{"formula": "Sr₂Li₂CoO₂S₂", "sg": "I4/mmm", "xc": "hybrid DFT (HSE06)", "magnetization M [Bohr magnetons per atom]": 0.30}
{"formula": "Ti₃Cu₄", "sg": "I4/mmm", "case": "under biaxial strain of +2% in the (001) plane", "xc": "DFT (r2SCAN)", "magnetization M [Bohr magnetons per atom]": 0.06}
{"formula": "Hf2VS3Te3", "sg": "P3m1", "xc": "rVV10", "magnetization M [Bohr magnetons per atom]": 0.14}
{"formula": "LiMn₃S₄F₂", "sg": "P3̄m1", "case": "ε_[112̄0] = -2%, uniaxial", "xc": "rVV10", "magnetization M [Bohr magnetons per atom]": 1.19}
{"formula": "La2NdYPd4", "sg": "Cm", "xc": "hybrid DFT (HSE06)", "magnetization M [Bohr magnetons per atom]": 0.41}
{"formula": "VFeF₆", "sg": "R3̄", "case": "under biaxial strain of +1% in the (0001) plane", "xc": "optB88-vdW", "magnetization M [Bohr magnetons per atom]": 0.38}
{"formula": "IrPt₂Ni", "sg": "Pmmm", "xc": "PBEsol+SOC", "magnetization M [Bohr magnetons per atom]": 0.03}
{"formula": "NaBVO₄", "sg": "I4̄", "xc": "TPSS", "magnetization M [Bohr magnetons per atom]": 0.14}
{"formula": "MnNi₇", "sg": "Fm3̄m", "xc": "HSE03", "magnetization M [Bohr magnetons per atom]": 1.17}
{"formula": "Ba4FeCuO6", "sg": "C2/m", "xc": "sX-LDA", "remark": "doubtful", "magnetization M [Bohr magnetons per atom]": 0.26}
{"formula": "PbRhCl₆", "sg": "R3̄m", "case": "lattice parameters set to BaRhCl₆ values", "xc": "DFT (PBEsol)", "magnetization M [Bohr magnetons per atom]": 0.11}
{"formula": "Mn₂Al₃", "sg": "I4/mmm", "xc": "DFT (PBEsol)", "magnetization M [Bohr magnetons per atom]": 0.56}